Calculations on a surface O atom (bonded to 2 Hf, and to Hf of the adsorbate; 0.2 Å below the adsorbate-free surface's top heavy atom) beside the adsorbed product of the step O-H* + (O)2Hf(NMe2)2* → (O)3Hf(NMe2)* + HNMe2 (earlier: Hf(NMe2)4 binds at O-H and loses NMe2 as HNMe2, then the grafted group loses NMe2 as HNMe2 to another O-H) on hydroxylated monoclinic HfO2(001), with 7.6 bridging OH per nm² (coverage 0.95 per nm²) with r2SCAN+rVV10 (remark: the product may have lower forms) yield a d_min(O–Hf) of 2.09 Å, a largest bond length d(O–Hf) of 2.11 Å and an interatomic distance of the O-Hf bond (substrate to adsorbate) of 2.08 Å.